Simulation summary

Compound & Symmetry & Functional & Result \\
\hline
Na$_{2}$AuP & Cmcm & r2SCAN & electron density-of-states effective mass 0.30 m_0; N$_{c}$ at 300 K 4.1e+18 cm^-3; ΔE to next CB 0.53 eV; hole eff. mass 0.63 m_0; valence band DOS mass 0.68 m_0; effective valence band density of states (300 K) 1.4e+19 cm^-3 \\
Rb$_{3}$Tl$_{3}$CdF$_{8}$ & R$\bar{3}$m & r2SCAN & electron density-of-states effective mass 0.53 m_0; N$_{c}$ at 300 K 9.7e+18 cm^-3; ΔE to next CB 0.21 eV; hole eff. mass 14 m_0; valence band DOS mass 15 m_0; effective valence band density of states (300 K) 1.5e+21 cm^-3 \\
Cs$_{2}$RbGaO$_{3}$ & C2/m & r2SCAN & electron density-of-states effective mass 0.38 m_0; N$_{c}$ at 300 K 5.8e+18 cm^-3; ΔE to next CB 1.23 eV; hole eff. mass 18 m_0; valence band DOS mass 10 m_0; effective valence band density of states (300 K) 7.9e+20 cm^-3 \\
SrLaCuAlO$_{5}$ & Pbcm & r2SCAN & electron density-of-states effective mass 2.1 m_0; N$_{c}$ at 300 K 7.8e+19 cm^-3; energy separation to the next conduction band of the same spin 0.51 eV; hole eff. mass 0.58 m_0; valence band DOS mass 1.8 m_0; effective valence band density of states (300 K) 6e+19 cm^-3 \\
Rb$_{2}$PdBr$_{3}$Cl & Amm2 & r²SCAN+rVV10 & electron density-of-states effective mass 1.5 m_0; N$_{c}$ at 300 K 4.4e+19 cm^-3; ΔE to next CB 3.98 eV; hole eff. mass 6.0 m_0; valence band DOS mass 7.0 m_0; effective valence band density of states (300 K) 4.7e+20 cm^-3 \\
Ba$_{3}$Ga$_{3}$N$_{5}$ & C2/c & r2SCAN & electron density-of-states effective mass 0.34 m_0; N$_{c}$ at 300 K 5e+18 cm^-3; ΔE to next CB 0.37 eV; hole eff. mass 2.7 m_0; valence band DOS mass 2.5 m_0; effective valence band density of states (300 K) 9.7e+19 cm^-3 \\
Li$_{3}$Ni$_{3}$MnO$_{8}$ & P$\bar{1}$ & r²SCAN+U & electron density-of-states effective mass 5.0 m_0; N$_{c}$ at 300 K 2.8e+20 cm^-3; energy separation to the next conduction band of the same spin 0.29 eV; hole eff. mass 3.7 m_0; valence band DOS mass 6.3 m_0; effective valence band density of states (300 K) 4e+20 cm^-3 \\
C$_{14}$H$_{28}$Eu$_{2}$N$_{4}$O$_{24}$ & P$\bar{1}$ & r²SCAN+rVV10 & electron density-of-states effective mass 21 m_0; N$_{c}$ at 300 K 2.4e+21 cm^-3; energy separation to the next conduction band of the same spin 2.17 eV; valence band DOS mass 13 m_0; effective valence band density of states (300 K) 1.2e+21 cm^-3; VB1–VB2 splitting in the spin channel of the VBM 0.09 eV \\
ordered Sr$_{0.5}$Ca$_{0.5}$Te$_{0.5}$Se$_{0.5}$ & R3m & r²SCAN+rVV10 & electron density-of-states effective mass 0.97 m_0; N$_{c}$ at 300 K 2.4e+19 cm^-3; ΔE to next CB 2.17 eV; hole eff. mass 0.66 m_0; valence band DOS mass 1.0 m_0; effective valence band density of states (300 K) 2.7e+19 cm^-3 \\
Tb$_{4}$N$_{2}$Se$_{3}$ & C2/m & r2SCAN & electron density-of-states effective mass 1.8 m_0; N$_{c}$ at 300 K 5.9e+19 cm^-3; ΔE to next CB 1.03 eV; hole eff. mass 0.76 m_0; valence band DOS mass 1.0 m_0; effective valence band density of states (300 K) 2.7e+19 cm^-3 \\
Fr2RbGdCl6 & Fm-3m & r²SCAN+rVV10 & electron density-of-states effective mass 23 m_0; N$_{c}$ at 300 K 2.8e+21 cm^-3; energy separation to the next conduction band of the same spin 0.06 eV; energy of the opposite-spin conduction band minimum above the CBM 0.80 eV; hole eff. mass 3.9 m_0; valence band DOS mass 12 m_0 \\
Mg4SiS6 & Cc & r2SCAN & electron density-of-states effective mass 0.40 m_0; N$_{c}$ at 300 K 6.4e+18 cm^-3; ΔE to next CB 0.68 eV; hole eff. mass 1.3 m_0; valence band DOS mass 1.5 m_0; effective valence band density of states (300 K) 4.6e+19 cm^-3 \\
Y(HF)(BF$_{4}$)$_{2}$F & P2$_{1}$/m & r2SCAN & electron density-of-states effective mass 3.9 m_0; N$_{c}$ at 300 K 1.9e+20 cm^-3; ΔE to next CB 0.03 eV; hole eff. mass 5.7 m_0; valence band DOS mass 8.4 m_0; effective valence band density of states (300 K) 6.1e+20 cm^-3 \\
Li$_{4}$GaCr$_{3}$O$_{8}$ & P2/m & r²SCAN+U & electron density-of-states effective mass 10 m_0; N$_{c}$ at 300 K 7.9e+20 cm^-3; energy separation to the next conduction band of the same spin 0.00 eV; hole eff. mass 8.3 m_0; valence band DOS mass 10 m_0; effective valence band density of states (300 K) 8.1e+20 cm^-3 \\
Rb3UCl6 & P2_1/c, monoclinic & r²SCAN+U & electron density-of-states effective mass 0.46 m_0; N$_{c}$ at 300 K 7.7e+18 cm^-3; energy separation to the next conduction band of the same spin 0.10 eV; energy of the opposite-spin conduction band minimum above the CBM 0.06 eV; valence band DOS mass 37 m_0; effective valence band density of states (300 K) 5.6e+21 cm^-3 \\
RbRh(PO4)2 & C2/m & r2SCAN & electron density-of-states effective mass 7.2 m_0; N$_{c}$ at 300 K 4.9e+20 cm^-3; energy separation to the next conduction band of the same spin 0.19 eV; hole eff. mass 10 m_0; valence band DOS mass 16 m_0; effective valence band density of states (300 K) 1.6e+21 cm^-3 \\
K$_{5}$HF$_{4}$ & C2/m & r2SCAN & electron density-of-states effective mass 0.92 m_0; N$_{c}$ at 300 K 2.2e+19 cm^-3; ΔE to next CB 0.93 eV; hole eff. mass 6.8 m_0; valence band DOS mass 14 m_0; effective valence band density of states (300 K) 1.3e+21 cm^-3 \\
NaAlNb(PO4)3 & R3c & r2SCAN & electron density-of-states effective mass 6.2 m_0; N$_{c}$ at 300 K 3.9e+20 cm^-3; ΔE to next CB 0.05 eV; hole eff. mass 2.1 m_0; valence band DOS mass 2.3 m_0; effective valence band density of states (300 K) 8.6e+19 cm^-3 \\
Ag$_{2}$CrF$_{8}$ & P$\bar{1}$ & r2SCAN & electron density-of-states effective mass 2.1 m_0; N$_{c}$ at 300 K 7.8e+19 cm^-3; energy separation to the next conduction band of the same spin 0.06 eV; hole eff. mass 4.8 m_0; valence band DOS mass 12 m_0; effective valence band density of states (300 K) 9.8e+20 cm^-3 \\
VO$_{2}$F & Cc & r2SCAN & electron density-of-states effective mass 7.6 m_0; N$_{c}$ at 300 K 5.2e+20 cm^-3; ΔE to next CB 0.09 eV; hole eff. mass 4.3 m_0; valence band DOS mass 4.8 m_0; effective valence band density of states (300 K) 2.7e+20 cm^-3 \\
In$_{4}$Br$_{7}$ & R$\bar{3}$m & r²SCAN+rVV10 & electron density-of-states effective mass 0.65 m_0; N$_{c}$ at 300 K 1.3e+19 cm^-3; ΔE to next CB 0.05 eV; hole eff. mass 3.7 m_0; valence band DOS mass 7.0 m_0; effective valence band density of states (300 K) 4.6e+20 cm^-3 \\
Mn2Ti3W(PO4)6 & R3 & r²SCAN+U & electron density-of-states effective mass 11 m_0; N$_{c}$ at 300 K 9.5e+20 cm^-3; energy separation to the next conduction band of the same spin 0.07 eV; energy of the opposite-spin conduction band minimum above the CBM 0.07 eV; valence band DOS mass 12 m_0; effective valence band density of states (300 K) 1e+21 cm^-3 \\
Ca$_{2}$CeS$_{4}$ & Pbam & r2SCAN & electron density-of-states effective mass 31 m_0; N$_{c}$ at 300 K 4.4e+21 cm^-3; ΔE to next CB 0.00 eV; hole eff. mass 1.8 m_0; valence band DOS mass 3.5 m_0; effective valence band density of states (300 K) 1.7e+20 cm^-3 \\
Be$_{4}$H$_{7}$Cl & Pmn2$_{1}$ & r2SCAN & electron density-of-states effective mass 1.1 m_0; N$_{c}$ at 300 K 2.9e+19 cm^-3; ΔE to next CB 0.00 eV; hole eff. mass 4.2 m_0; valence band DOS mass 9.8 m_0; effective valence band density of states (300 K) 7.7e+20 cm^-3 \\